Calculated properties

Task: estimate the N12 result for Cu₂GeTeSe₂ (Cmc2₁).
Answer: median energy of the optical transitions 2.320 eV

Task: estimate the DFT-r2SCAN result for YLuAg2Te4 (P-3m1) (1 + 1 superlattice).
Answer: formation energy -1.05 eV/atom